compound  symmetry  system  theory  remark  result
molybdenum  Im-3m, cubic  substitutional Cu-P pair (both on Mo sites), separated by 4.45 Å, their lattice sites by 4.46 Å, 2 host atoms adjacent to both, 108-site supercell  r²SCAN  this method missed its lab check on indium's pairs in Cu and Ag; may not be converged with the k-mesh  E_bind (> 0 attractive, < 0 repulsive) 0.016 eV
copper  Fm-3m, cubic  interstitial O paired with Co substituting for Cu, supercell with 108 lattice sites  RPBE on rescaled r2SCAN geometries  not checked against measurements  binding energy Eb in the most energetically favorable arrangement identified (positive values indicate attraction) 0.235 eV
ruthenium  P6_3/mmc, hexagonal  interstitial O paired with W substituting for Ru, supercell with 96 lattice sites  r²SCAN  not checked against measurements; the interaction reaches far, so further shells and periodic images may matter  binding energy Eb in the most energetically favorable arrangement identified (positive values indicate attraction) 0.378 eV
nickel monosilicide  Pnma, orthorhombic  complex of two aluminum atoms replacing two silicon atoms, MnP-type, supercell with 96 lattice sites, 3.28 Å apart after relaxation, sites 3.33 Å apart in the perfect lattice, 2 host neighbours in common  PBEsol on rescaled r2SCAN geometries  not checked against measurements  E_bind (> 0 attractive, < 0 repulsive) -0.013 eV
cobalt  Fm-3m, cubic  interstitial C paired with Ti substituting for Co, supercell of 108 sites, pair distance 2.05 Å, 4 shared host neighbours, C with 5 neighbouring Co  r²SCAN  not checked against measurements; r2SCAN overstates cobalt's moment  E_bind (> 0 attractive, < 0 repulsive) 0.304 eV
rhodium metal  Fm-3m, cubic  C_i-O_i defect pair, 108-site supercell, C–O distance 2.24 Å, 3 shared host neighbors, C coordinated by 6 Rh and O by 4 Rh  r²SCAN  not checked against measurements; may not be converged with the cell's size  E_bind (> 0 attractive, < 0 repulsive) -1.415 eV